ZrO2 (Pca21), interstitial Ag
functional: DD-RSH-CAM
remark: this charge state isn't settled
nearest-neighbour distance d_NN of Ag (neighbour: O), charge -2: 2.27 Å
nearest-neighbour distance d_NN of Ag (neighbour: O), charge -3: 2.22 Å

Cu2O (dicopper oxide) (Pn-3m), Ag substitutional on Cu
functional: r2SCAN
nearest-neighbour distance d_NN of Ag (neighbour: O), charge 0: 2.11 Å
Ag dopant offset from the lattice site at q = 0: 0.01 Å

rutile titanium(IV) oxide (P4_2/mnm), Ag in an interstitial position
functional: r2SCAN
remark: the guest may have taken a host atom's site
nearest-neighbour distance d_NN of Ag (neighbour: O), charge +2: 1.99 Å
nearest-neighbour distance d_NN of Ag (neighbour: O), charge +1: 2.08 Å

alpha-gallia, Ag substitutional on Ga
functional: HSE06
nearest-neighbour distance d_NN of Ag (neighbour: O), charge +2: 1.98 Å
Ag dopant offset from the lattice site at q = +2: 0.17 Å
nearest-neighbour distance d_NN of Ag (neighbour: O), charge +1: 1.98 Å
Ag dopant offset from the lattice site at q = +1: 0.09 Å
nearest-neighbour distance d_NN of Ag (neighbour: O), charge 0: 2.07 Å
Ag dopant offset from the lattice site at q = 0: 0.02 Å

rutile SnO2 (P42/mnm), Ag on Sn's site
functional: DD-RSH-CAM
nearest-neighbour distance d_NN of Ag (neighbour: O), charge +1: 2.00 Å
Ag dopant offset from the lattice site at q = +1: 0.00 Å
nearest-neighbour distance d_NN of Ag (neighbour: O), charge 0: 2.01 Å
Ag dopant offset from the lattice site at q = 0: 0.00 Å
nearest-neighbour distance d_NN of Ag (neighbour: O), charge -1: 2.12 Å
Ag dopant offset from the lattice site at q = -1: 0.00 Å

α-tin(II) oxide (P4/nmm), Ag substitutional on Sn
functional: r2SCAN+rVV10
nearest-neighbour distance d_NN of Ag (neighbour: O), charge -1: 2.49 Å
Ag dopant offset from the lattice site at q = -1: 0.35 Å

MgO (magnesium monoxide), Ag substitutional on Mg
functional: HSE06
remark: this charge state isn't settled
nearest-neighbour distance d_NN of Ag (neighbour: O), charge +2: 2.01 Å
Ag dopant offset from the lattice site at q = +2: 0.00 Å
nearest-neighbour distance d_NN of Ag (neighbour: O), charge +1: 2.15 Å
Ag dopant offset from the lattice site at q = +1: 0.00 Å
nearest-neighbour distance d_NN of Ag (neighbour: O), charge 0: 2.16 Å
Ag dopant offset from the lattice site at q = 0: 0.00 Å

α-Al2O3 (R-3c), Ag on Al's site
functional: HSE06
nearest-neighbour distance d_NN of Ag (neighbour: O), charge +2: 1.95 Å
Ag dopant offset from the lattice site at q = +2: 0.08 Å
nearest-neighbour distance d_NN of Ag (neighbour: O), charge +1: 1.94 Å
Ag dopant offset from the lattice site at q = +1: 0.03 Å
nearest-neighbour distance d_NN of Ag (neighbour: O), charge 0: 2.03 Å
Ag dopant offset from the lattice site at q = 0: 0.04 Å